With LAK, we obtain for LaY2Ga3N6 in C2 (remark: doubtful: it includes the strain energy of another functional's geometry) a LaGaN2–YGaN2 mixing energy (P3121 endmembers as reference) of -3.345 meV/atom.